DFT results

Compound	Symmetry	Functional	Remark	ΔE_mix vs. Fm-3m LaSb and Fm-3m LaBi [meV per atom]
BiLa2Sb	P4/mmm	PW91	doubtful: it includes the strain energy of another functional's geometry	3.283